Computed values

rhombohedral RbRuCl₆ (R3̄m), substitutional Br on the Cl site (Br_{Cl}), substituted fraction x = 1/24 | N12 | total magnetization of the cell 0.000 Bohr magnetons | max. atomic spin moment m_s 1.796 Bohr magnetons
Ag3TeSe3Br (R3m), P substituting for Se, 1 in 12 | rev-vdW-DF2 | total magnetization of the cell 0.994 Bohr magnetons | max. atomic spin moment m_s 0.202 Bohr magnetons
Rb3NiF7 (P4/mbm), neutral Rb vacancy (10-fold site), 44-atom cell | r²SCAN | total magnetization of the cell 1 Bohr magnetons | max. atomic spin moment m_s 0.295 Bohr magnetons
rhombohedral BaTiO₃, substitutional Cr on the Ti site (Cr_{Ti}), substituted fraction x = 1/9 | PBEsol | total magnetization of the cell 2 Bohr magnetons | max. atomic spin moment m_s 1.605 Bohr magnetons
Sr2SnO4 (P42/ncm), Au substituting for Sn, 1 in 4 | TASK | total magnetization of the cell 1.006 Bohr magnetons | max. atomic spin moment m_s 0.403 Bohr magnetons
orthorhombic CdZn₂Te₃ (Cmc2₁), substitutional Bi on the Te site (Bi_{Te}) (next to 1 Cd and 3 Zn), substituted fraction x = 1/18 | PBEsol (remark: doubtful) | total magnetization of the cell 0.445 Bohr magnetons | max. atomic spin moment m_s 0.072 Bohr magnetons
orthorhombic PtNi₁₄Cu (Amm2), neutral Ni vacancy defect (v_{Ni}) (site 2 of 7), calculated in a cell of 48 atoms | PBEsol (remark: doubtful) | total magnetization of the cell 25.92 Bohr magnetons
trigonal NaLiSiH₆ (P312), neutral Li-on-Si antisite (Li_{Si}), calculated in a cell of 72 atoms | MS0 (remark: doubtful) | total magnetization of the cell 0.296 Bohr magnetons | max. atomic spin moment m_s 0.010 Bohr magnetons
wurtz-stannite Cu₂FeSiS₄, substitutional In on the Si site (In_{Si}), substituted fraction x = 1/4 | r2SCAN+rVV10 (remark: doubtful: the moment doesn't fit the electron count, so bands are partly filled on this k-mesh) | total magnetization of the cell 16.85 Bohr magnetons | max. atomic spin moment m_s 3.381 Bohr magnetons
monoclinic NiWO₄ (P2/c), substitutional Se on the O site (Se_{O}) (next to 1 Ni and 2 W), substituted fraction x = 1/16 | r²SCAN (remark: not the ground state) | total magnetization of the cell 8 Bohr magnetons | max. atomic spin moment m_s 1.690 Bohr magnetons
trigonal WMo₂VTe₈ (P3m1), neutral native Te interstitial (Teᵢ), calculated in a cell of 36 atoms | GAM (remark: doubtful: the moment doesn't fit the electron count, so bands are partly filled on this k-mesh) | total magnetization of the cell 2.821 Bohr magnetons | max. atomic spin moment m_s 1.082 Bohr magnetons
zincblende InAs (F4̄3m), substitutional Si on the As site (Si_{As}), substituted fraction x = 1/16 | r²SCAN (remark: doubtful) | total magnetization of the cell 0.203 Bohr magnetons | max. atomic spin moment m_s 0.014 Bohr magnetons
Al2B5N7 (R3m), C substituting for N (site 4 of 7), 3.57% C | PBEsol (remark: doubtful) | total magnetization of the cell 0.195 Bohr magnetons | max. atomic spin moment m_s 0.025 Bohr magnetons
hexagonal PuCl₃ (P6₃/m), neutral Pu vacancy defect (v_{Pu}), calculated in a cell of 24 atoms | PBEsol | total magnetization of the cell 22 Bohr magnetons | max. atomic spin moment m_s 4.308 Bohr magnetons
In3NP2 (P3m1), neutral N vacancy (site 2 of 2), 36-atom cell | r²SCAN | total magnetization of the cell 1 Bohr magnetons | max. atomic spin moment m_s 0.086 Bohr magnetons
Ba2CaS3 (P-3m1), La substituting for Ba, 25% La | rSCAN (remark: doubtful) | total magnetization of the cell 0.225 Bohr magnetons | max. atomic spin moment m_s 0.048 Bohr magnetons
triclinic Y₆RuI₁₀ (P1̄), neutral Ru-on-I antisite (Ru_{I}) (site 2 of 5), calculated in a cell of 34 atoms | r²SCAN | total magnetization of the cell 1 Bohr magnetons | max. atomic spin moment m_s 0.164 Bohr magnetons
SiO2 (C2/m), As substituting for Si (site 1 of 3), 1 in 12 | Hartree-Fock | total magnetization of the cell 1 Bohr magnetons | max. atomic spin moment m_s 0.266 Bohr magnetons
rhombohedral Li₃CuCl₄ (R3m), substitutional Te on the Cl site (Te_{Cl}) (site 4 of 4), substituted fraction x = 1/16 | TASK | total magnetization of the cell 1 Bohr magnetons | max. atomic spin moment m_s 0.244 Bohr magnetons
trigonal Bi₃Te₂S (P3̄m1), substitutional Si on the Bi site (Si_{Bi}) (next to 3 Bi), substituted fraction x = 1/18 | LDA (remark: doubtful) | total magnetization of the cell 0.000 Bohr magnetons | max. atomic spin moment m_s 0.000 Bohr magnetons
γ-Sr₂GeSe₄, substitutional Cl on the Se site (Cl_{Se}) (3-fold site), substituted fraction x = 1/16 | r²SCAN | total magnetization of the cell 1 Bohr magnetons | max. atomic spin moment m_s 0.244 Bohr magnetons
CrVO4-type PVO4 (Cmcm), Sn substituting for P, 1 in 6 | vdW-DF2 (remark: not the ground state) | total magnetization of the cell 11 Bohr magnetons | max. atomic spin moment m_s 1.817 Bohr magnetons
monoclinic Mg₂Zr₃O₈ (C2/m), substitutional Sb on the Zr site (Sb_{Zr}) (site 2 of 2), substituted fraction x = 1/6 | PBEsol (remark: doubtful) | total magnetization of the cell 0.463 Bohr magnetons | max. atomic spin moment m_s 0.084 Bohr magnetons
triclinic VS₂N₃Br₂ (P1̄), neutral S vacancy defect (Va_{S}) (site 1 of 2), calculated in a cell of 32 atoms | r²SCAN | total magnetization of the cell 2 Bohr magnetons
zincblende GaP (F4̄3m), substitutional Ta on the Ga site (Ta_{Ga}), substituted fraction x = 1/16 | SCAN+rVV10 | total magnetization of the cell 2 Bohr magnetons | max. atomic spin moment m_s 1.043 Bohr magnetons
tetragonal BaCu₂O₂ (I4₁/amd), substitutional Ni on the Cu site (Ni_{Cu}), substituted fraction x = 1/12 | mBEEF | total magnetization of the cell 1 Bohr magnetons | max. atomic spin moment m_s 0.909 Bohr magnetons
monoclinic Ga₄AlP₃As₂ (Cm), neutral Al-on-As antisite (Al_{As}) (next to 2 Al and 2 Ga), calculated in a cell of 30 atoms | r²SCAN (remark: doubtful: the moment doesn't fit the electron count, so bands are partly filled on this k-mesh) | total magnetization of the cell 0.606 Bohr magnetons | max. atomic spin moment m_s 0.091 Bohr magnetons
ScAgH4Cr2O10 (P-1), neutral O vacancy (site 3 of 5), 36-atom cell | r²SCAN | total magnetization of the cell 2 Bohr magnetons
rhombohedral Mn₂InTaO₆ (R3), neutral Ta-on-Mn antisite (Ta_{Mn}) (6-fold site), calculated in a cell of 40 atoms | r2SCAN+rVV10 (remark: doubtful: the moment doesn't fit the electron count, so bands are partly filled on this k-mesh) | total magnetization of the cell 4.188 Bohr magnetons | max. atomic spin moment m_s 4.263 Bohr magnetons
tetragonal La₂Co₂GeSi (P4mm), substitutional Ga on the Ge site (Ga_{Ge}), substituted fraction x = 1/4 | PBEsol | total magnetization of the cell 1.857 Bohr magnetons | max. atomic spin moment m_s 0.299 Bohr magnetons
rhombohedral BaTl₂Cr₂O₈ (R3̄m), neutral native Ba interstitial (Baᵢ), calculated in a cell of 26 atoms | r²SCAN | total magnetization of the cell 2 Bohr magnetons | max. atomic spin moment m_s 0.799 Bohr magnetons
CdAl2SnO6 (R3), neutral Al-on-Sn antisite, 40-atom cell | TPSS | total magnetization of the cell 0.999 Bohr magnetons | max. atomic spin moment m_s 0.074 Bohr magnetons